DFT results

LC-ωPBE-D3(BJ)/SMD//B3LYP-D4 run on aqueous oxidation of the Si-H bond of Si(SiH3)(PH2)(OH)-H (a cluster model of silicon with phosphorus) by peracetic acid, microsolvated by 3 additional H2O, c(etchant) = 1 mol/L, oxidation in multiple steps (remark: this method missed its lab check) finished: Gibbs energy of the reactant complex relative to the separated reactants (25 °C) = 16.5 kJ/mol, Gibbs energy of the first transition state relative to the separated reactants (Si-O forms and 2 H transfers, 25 °C) = 79.3 kJ/mol, Gibbs energy of the intermediate relative to the separated reactants (adduct, 25 °C) = 76.6 kJ/mol, Gibbs energy of the second transition state relative to the separated reactants (H-O forms, Si-H breaks, O-O breaks and H transfer, 25 °C) = 134.7 kJ/mol, Gibbs energy of the product complex relative to the separated reactants (25 °C) = -427.4 kJ/mol